First-principles data

La-doped antipolar orthorhombic Pbca Hf₀.₅Zr₀.₅O₂ with 6.25% La on the cation sites and 1.56% charge-compensating O vacancies on the O sites, coherent with the (111) plane of the polar phase at +1% biaxial strain, in its own most stable orientation, one SQS supercell (Hf₁₅Zr₁₅La₂O₆₃)
functional: DFT-PBEsol
remark: not checked against measurements
shortest edge length of the pseudo-cubic unit cell: 5.060 Å
second-longest pseudocubic lattice parameter: 5.115 Å
longest pseudocubic lattice parameter: 5.281 Å

a 6-atom Rh cluster on monolayer 1T-PtSe2, unreacted with the surface
functional: DFT-PBEsol
remark: the same calculation in r2SCAN+rVV10 missed its lab check; rests on an intact structure that is metastable against reacting with the surface; the flat form isn't level
energy of the heaped or upright form less the flat-lying form: -0.79 eV

surface reaction BOC(CH₃)(CHC(CH₃)(O))(ads) → acac(ads) + B(ads) on Ni(111), acac: acetylacetonate
functional: r²SCAN+rVV10//rev-vdW-DF2
remark: the same calculation in rev-vdW-DF2 missed its lab check
activation barrier relative to the adsorbed reactant: 1.66 eV

wurtzite GaN alloyed with Sc at 45.8% of the cation sites, 0 GPa, one Ga₂₆Sc₂₂N₄₈ quasirandom supercell, spatially uniform +P to −P switching through P6_3/mmc
functional: HSE06 on r²SCAN+rVV10 geometries
theoretical band gap E_g (at the transition state): 2.77 eV

a-MoO₃ surface (4.1 OH nm⁻²) representing the native oxide of molybdenum, reaction OH* + BuSH → SBu* + H2O (BuSH = butanethiol), surface cell area 1.46 nm², p = 10 Pa
functional: transition-state theory on optB88-vdW//r²SCAN+rVV10
remark: r2SCAN+rVV10 missed its lab check on sticking probabilities; one patch of a glass that a learned potential made; with estimated vibrations
log10(net TOF / s⁻¹) at 150 °C, without competing reactions: -10.3
log10(net TOF / s⁻¹) at 250 °C, without competing reactions: -7.8
log10(net TOF / s⁻¹) at 350 °C, without competing reactions: -6.1
log10(net TOF / s⁻¹) at 450 °C, without competing reactions: -4.9

the reaction Co(CO)3* → Co(CO)2* + CO* on Co(0001)
functional: harmonic transition-state theory on r²SCAN+rVV10//rev-vdW-DF2
remark: the same calculation in rev-vdW-DF2 missed its lab check on barriers; the program warned about an electronic state
log₁₀(k_−1/s⁻¹), reverse step, per site with θ = 1 for each reacting adsorbate, T = 300 °C: 11.1

Gd-doped polar orthorhombic ZrO₂ (Pca2₁) with Gd on 6.25% of cation sites and charge-compensating vacancies on 1.56% of O sites, (001)-oriented film, ε = -1% (biaxial), one Zr₃₀Gd₂O₆₃ special quasirandom structure, monodomain, x1 along the long cell axis, x3 along P referenced to fluorite
functional: DFT (LDA)
remark: not checked against measurements
elastic stiffness coefficient c44 (Voigt notation): 63 GPa
elastic stiffness coefficient c55 (Voigt notation): 72 GPa
elastic stiffness coefficient c66 (Voigt notation): 114 GPa

Cu(111) with adsorbed SiH(CH₃)₃
functional: optB88-vdW//rev-vdW-DF2
remark: the same calculation in rev-vdW-DF2 missed its lab check
surface binding energy of the adsorbate, E_b (negative if bound): -0.63 eV
E_form (ref. CH₄(g), SiH₄(g), H₂(g)): 0.05 eV

third intermediate in the aqueous cleavage of the Si-N bond of Si(NHSiH3)2(NH2)-NHSiH3 (a cluster model of silicon nitride) by HF2⁻, 3 further explicit waters, etchant at 1 mol/L, associative path; at this point: adduct
functional: B3LYP-D4/C-PCM
Si(central)–N(leaving) bond length: 2.043 Å
Si-F bond length (entering group): 1.735 Å
angle between the newly formed bond and the leaving-group bond: 179 deg

otherwise H-terminated 4H-SiC(000-1), reaction C2H2(g) → C2H2* (addition to dangling bonds; one C atom bonds to the bare site) at a bare C atom, next to an H-covered C atom, in-plane cell area 0.98 nm²
functional: transition-state theory on r²SCAN+rVV10
remark: this method missed its lab check on barriers
log10 of the number of barrier crossings per second per free site from the gas at 1 Torr, 1100 °C: 3.8
log10 of the number of barrier crossings per second per free site from the gas at 1 Torr, 1350 °C: 3.9
log10 of the number of barrier crossings per second per free site from the gas at 1 Torr, 1600 °C: 4.0

surface reaction H₂O_ads → OH_ads + H_ads on Ru(10-15) with 13.3 × 10¹⁴ cm⁻² of preadsorbed O, A = 1.35 nm²
functional: r²SCAN+rVV10//rev-vdW-DF2
remark: the same calculation in rev-vdW-DF2 missed its lab check on clean surfaces' barriers; the barrier may be too high, as the path starts above the reactants' lowest state; the layer rearranges into a higher form than its reference, and a lower one may exist; the search may have missed a lower arrangement of the layer
transition-state energy relative to the gas-phase reactant: 1.40 eV
ΔΔE_TS (covered − clean, each vs. gas phase): 1.86 eV

self-trapped holes (a peroxide at charge +2) in amorphous Ga-Zn oxide (Ga:Zn = 2:1), on atoms within a few Å of an O site at the top of the valence band, originally bonded to Zn at 1.86 Å, Zn at 1.87 Å, Zn at 1.90 Å
functional: DD-PBE0
remark: a learned potential made the glass; not checked against measurements, and a related check on crystals missed; a single hole may be bound too weakly; one site in one model
effective correlation energy U: -0.51 eV